monoclinic ZrO2 (space group P21/c, No. 14), Hg substitutional on Zr, charge -1, spin 1/2, about C1 symmetry, nucleus: O with 2 Zr at 2.08 to 2.11 Å and 1 Hg at 2.20 Å, with the most spin / HSE06 hybrid DFT (remark: this charge is never the stable one) / p-projected spin magnetization within the atom's PAW sphere: 0.334 electrons
HfZrO4 (space group Pc, No. 7), Y substitutional on Hf, polar orthorhombic phase, Hf and Zr in alternate (001) planes, charge +1, spin 1, about C1 symmetry, nucleus: O with 2 Zr at 2.11 to 2.16 Å, 1 O at 2.29 Å and 1 Y at 2.35 Å, 4.38 Å from the atom with the most spin / HSE06 hybrid DFT (remark: a lower, rearranged state exists; the defect's images may have set the spin's place) / p-projected spin magnetization within the atom's PAW sphere: 0.461 electrons
alpha-Al2O3 (space group R-3c), Ge on Al's site next to Y on Al's site, charge 0, spin 1/2, about C3 symmetry, nucleus: O with 4 Al at 1.83 to 1.99 Å, 4.19 Å from the atom with the most spin, mean of 3 alike / HSE06 hybrid DFT (remark: this charge is never the stable one) / p-projected spin magnetization within the atom's PAW sphere: 0.003 electrons
2H-AlN, Sb substitutional on N, charge -1, spin 1/2, about Cs symmetry, nucleus: N with 4 Al at 1.86 to 1.93 Å, 1.93 Å from the atom with the most spin / HSE06 hybrid DFT / p-projected spin magnetization within the atom's PAW sphere: 0.017 electrons